Computed values

ordered Sn0.25Si0.25Ge0.5 (#8)
functional: GFN1-xTB (tight binding)
formation energy referenced to the R3m phases of SnSi3 and SnGe3: -76.88 meV per atom